Computed values

| Formula | Symmetry | Functional | Bulk modulus K [GPa] |
|---|---|---|---|
| Zn₃Pt₄Sc₂ | No. 12 | PET-OMat-S (machine-learned potential) | 142 |
| ZnAuSc | No. 189 | PET-MAD-S 1.6 (machine-learned potential) | 100 |
| Bi₂La₃S | No. 164 | MACE-MPA-0 (machine-learned potential) | 51 |
| Co₂BaSi₂ | No. 139 | PBEsol | 78 |